InSbTe₃ [#160], two-dimensional crystal, 2-layer stack
functional: PBE+D3(BJ)
average nearest-neighbor distance ⟨d_NN⟩: 2.980 Å
out-of-plane distance between the outermost atoms: 16.92 Å
mean spacing of neighbouring layers: 9.812 Å